Computed values

Within BLYP+SOC, orthorhombic CsNa2H3 (cesium sodium hydride) [Immm] (remark: doubtful: it includes the strain energy of another functional's geometry) is found to have a heat of formation of -0.23 eV/atom. tetragonal ThRh2B2C [I4/mmm] was studied in hybrid DFT (HSE06) (remark: doubtful: it includes the strain energy of another functional's geometry), where its heat of formation equals -0.83 eV/atom.